First-principles data

Task: estimate the DLPNO-CCSD(T)/CBS//B3LYP-D4 plus ωB97M-V/SMD solvation result for the aqueous cleavage of the Si-N bond of Si(NH2)2(OH)-NHSiH3 (a cluster model of silicon nitride) by F⁻ (2 further explicit waters, etchant at 1 mol/L, associative path) (remark: this method missed its lab check; in ωB97M-V/SMD it lies below a neighboring minimum, so is no barrier from that side).
Answer: ΔG(isolated reactants → TS3) at 25 °C with Si-N bond breaking and H transfer in TS3 64.4 kJ/mol

Q: What does PBE0-D3(BJ)/SMD//B3LYP-D4 give for aqueous-phase Si-N cleavage by HF + H$_{3}$PO$_{4}$ in Si(OH)F$_{2}$-NHSiH$_{3}$ (SiN cluster model) (explicit solvation by 3 extra waters, 1 molar etchant in preassociated form, associative channel) (remark: this method missed its lab check; no saddle was found, so a constrained structure stands in for it)?
A: The ΔG(TS3, Si–N cleavage) vs. separated reactants at 25 °C is -4.1 kJ/mol.

Q: What does ωB97M-V/SMD//B3LYP-D4 give for the aqueous cleavage of the Si-Si bond of Si(OH)3-SiF3 (a cluster model of silicon) by HF (3 further explicit waters, etchant at 1 mol/L, associative path) (remark: this method missed its lab check; in ωB97M-V/SMD it lies below a neighboring minimum, so is no barrier from that side)?
A: The ΔG(TS3, H transfer) vs. separated reactants at 25 °C is -5.2 kJ/mol.

Q: What does r2SCAN-D4/SMD//B3LYP-D4 give for the aqueous cleavage of the Si-Si bond of Si(OH)-Si at a corner of a ten-atom cage cut from silicon and capped with H, as on a (111) face (a cluster model of silicon) by water (helped by H3PO4) (3 further explicit waters, etchant at 1 mol/L, associative path) (remark: this method missed its lab check; in ωB97M-V/SMD it lies below a neighboring minimum, so is no barrier from that side)?
A: The Gibbs free energy of TS3 (2 H transfers) relative to the separated reactants at 25 °C is 82.5 kJ/mol.